DFT results

| crystal | space group | theory | result |
|---|---|---|---|
| Ag$_3$Cr$_2$MnSe$_6$ | C2/m | r2SCAN + spin-orbit coupling | μ$_{orb}$ of Mn (spins ∥ [0.42 0 1]) 0.019 μ_B; μ$_{orb}$ of Cr (spins ∥ [0.42 0 1]) -0.002 μ_B; μ$_{orb}$ of Mn (spins ∥ [1 0 −0.08]) 0.015 μ_B; μ$_{orb}$ of Cr (spins ∥ [1 0 −0.08]) -0.007 μ_B |
| FeRh$_6$Ru | P4/mmm | r2SCAN + spin-orbit coupling | Fe orbital moment for magnetization along the c axis 0.056 μ_B; Fe orbital magnetic moment (spin quantization axis along a) 0.062 μ_B |
| ReC2O2I2 | R-3 | r2SCAN + spin-orbit coupling | μ$_{orb}$ of I (spins ∥ [1 0.51 0.01]) 0.009 μ_B; μ$_{orb}$ of I (spins ∥ [−0.02 1 0.03]) 0.009 μ_B |
| 1T-CrTe$_2$ | - | r2SCAN + spin-orbit coupling | Cr orbital moment for magnetization along the c axis 0.011 μ_B; Te orbital moment for magnetization along the c axis 0.011 μ_B; Cr orbital magnetic moment (spin quantization axis along a) 0.013 μ_B; Te orbital magnetic moment (spin quantization axis along a) 0.012 μ_B |
| AsGaOV | P4/nmm | r2SCAN + spin-orbit coupling | orbital moment μ$_L$ of V with magnetisation parallel to [110] -0.036 μ_B |
| AsFeMo | Pnma | r2SCAN + spin-orbit coupling | Mo orbital magnetic moment (spin quantization axis along a) -0.005 μ_B; μ$_{orb}$ of Mo (spins ∥ b) -0.002 μ_B |
| FeGaMn$_4$ | C2/m | r2SCAN + spin-orbit coupling | Fe orbital moment for magnetization along the c axis 0.038 μ_B; μ$_{orb}$ of Fe (spins ∥ b) 0.039 μ_B |
| α-MnTe | P63/mmc | r2SCAN + spin-orbit coupling | Mn orbital moment for magnetization along the c axis 0.030 μ_B; Mn orbital magnetic moment (spin quantization axis along a) 0.031 μ_B |